4H-SiC, iron on the silicon site, on the hexagonal site of Si, net spin 5 μB at charge -1 and 4 μB at charge -2
functional: HISS
remark: such barriers missed their lab check, and real ones can be far lower
classical capture barrier from the configuration-coordinate curves (electron capture at charge -1): 0.15 eV
Marcus capture barrier (electron capture at charge -1): 0.14 eV

c-Si, complex formed by a substitutional tin atom and an interstitial chlorine atom, net spin 0 μB at charge +1 and 1 μB at charge 0
functional: HISS
remark: the pair isn't bound at some charges; one vibration describes it poorly; from an extrapolated curve; such barriers missed their lab check, and real ones can be far lower
classical capture barrier from the configuration-coordinate curves (electron capture at charge +1): 0.02 eV
Marcus capture barrier (electron capture at charge +1): 0.03 eV
Marcus capture barrier (hole capture at charge 0): 1.78 eV

α-Al2O3 (space group R-3c), interstitial Cu, net spin 0 μB at charge +1 and 1 μB at charge 0
functional: DD-r2SCAN
remark: one charge is never the lowest (negative U); from an extrapolated curve; such barriers missed their lab check, and real ones can be far lower
classical capture barrier from the configuration-coordinate curves (electron capture at charge +1): 0.11 eV
Marcus capture barrier (electron capture at charge +1): 0.10 eV

monoclinic HfO2 (space group P2_1/c, monoclinic), complex formed by tin on the hafnium site and an interstitial hydrogen atom, net spin 1 μB at charge 0 and 0 μB at charge -1, in a metastable form at charge 0
functional: r2SCAN
remark: one charge is never the lowest (negative U); it has rearranged away from the named sites; such barriers missed their lab check, and real ones can be far lower
classical capture barrier from the configuration-coordinate curves (electron capture at charge 0): 0.17 eV
Marcus capture barrier (electron capture at charge 0): 0.16 eV

HfZrO4 (space group Pc), Sr on Hf's site, net spin 2 μB at charge +2 and 1 μB at charge +1
functional: DD-r2SCAN
remark: the same atoms are lower as another defect; from an extrapolated curve; such barriers missed their lab check, and real ones can be far lower
classical capture barrier from the configuration-coordinate curves (electron capture at charge +2): 2.38 eV

β-Si3N4 (space group P63/m), Tc on Si's site, net spin 0 μB at charge -1 and 1 μB at charge -2
functional: HISS
remark: the carrier changes its orbital on the way; from an extrapolated curve; such barriers missed their lab check, and real ones can be far lower
classical capture barrier from the configuration-coordinate curves (electron capture at charge -1): 0.08 eV

monoclinic ZrO2 (space group P21/c), N on O's site, on the O site with 4 Zr neighbours at a mean 2.21 Å, net spin 1 μB at charge 0 and 0 μB at charge -1, in a metastable form at charge 0
functional: DD-r2SCAN
remark: one charge is never the lowest (negative U); the host also self-traps holes; such barriers missed their lab check, and real ones can be far lower
classical capture barrier from the configuration-coordinate curves (hole capture at charge -1): 0.17 eV
Marcus capture barrier (hole capture at charge -1): 0.09 eV

cubic Y2O3 (space group Ia-3), Si on Y's site, on the Y site with 6 O neighbours at a mean 2.28 Å, net spin 1 μB at charge 0 and 0 μB at charge -1, in a metastable form at charge -1
functional: HSE06
remark: one charge is never the lowest (negative U); a lower electronic state was found; such barriers missed their lab check, and real ones can be far lower
classical capture barrier from the configuration-coordinate curves (electron capture at charge 0): 0.17 eV
Marcus capture barrier (electron capture at charge 0): 0.17 eV

beta-Ga2O3 (space group C2/m, monoclinic), complex formed by carbon on the oxygen site and a missing oxygen atom, on the O site with 3 Ga neighbours at a mean 1.91 Å and the O site with 4 Ga neighbours at a mean 2.01 Å, net spin 0 μB at charge 0 and 1 μB at charge -1
functional: HSE06
remark: one charge is never the lowest (negative U); one vibration describes it poorly; the host also self-traps holes; such barriers missed their lab check, and real ones can be far lower
classical capture barrier from the configuration-coordinate curves (hole capture at charge -1): 2.15 eV

cubic In2O3, complex formed by magnesium on the indium site and a missing indium atom, on the In site with 6 O neighbours at a mean 2.18 Å and the In site with 6 O neighbours at a mean 2.19 Å, net spin 2 μB at charge 0 and 1 μB at charge -1
functional: HISS
remark: the carrier changes its orbital on the way; one vibration describes it poorly; such barriers missed their lab check, and real ones can be far lower
classical capture barrier from the configuration-coordinate curves (electron capture at charge 0): 0.03 eV
Marcus capture barrier (electron capture at charge 0): 0.01 eV

alpha-GaN, gallium–nitrogen divacancy, net spin 2 μB at charge +2 and 1 μB at charge +1
functional: DD-r2SCAN
remark: the carrier moves to other atoms on the way, and a lower barrier may exist; such barriers missed their lab check, and real ones can be far lower
classical capture barrier from the configuration-coordinate curves (hole capture at charge +1): 0.31 eV
Marcus capture barrier (hole capture at charge +1): 0.10 eV

wurtzite ZnO (space group P6_3mc, hexagonal), bismuth on the zinc site, net spin 1 μB at charge +2 and 0 μB at charge +1
functional: r2SCAN
remark: one charge would lose its carrier to a band; from an extrapolated curve; such barriers missed their lab check, and real ones can be far lower
classical capture barrier from the configuration-coordinate curves (electron capture at charge +2): 0.51 eV
Marcus capture barrier (electron capture at charge +2): 0.63 eV
Marcus capture barrier (hole capture at charge +1): 0.40 eV

wurtzite AlN (space group P63mc), Au on Al's site, net spin 2 μB at charge +2 and 3 μB at charge +1
functional: HSE06
remark: such barriers missed their lab check, and real ones can be far lower
classical capture barrier from the configuration-coordinate curves (hole capture at charge +1): 0.15 eV
Marcus capture barrier (hole capture at charge +1): 0.16 eV